First-principles data

We ran rev-vdW-DF2 on the band of the O-C stretch of CH3 bonded to O (the 2nd highest in wavenumber of 3 such; one mode per cell) at the reacting site before the step O-H* + O-Hf(OMe)3* → (O)2Hf(OMe)2* + MeOH (earlier: Hf(OMe)4 monomer binds at O-H and loses OMe as MeOH) on amorphous SiO2 with 4.1 OH per nm² (1.5 nm² cell) (remark: one small patch, and a learned potential made the glass) and found that its average bond length for the stretching mode is 1.410 Å.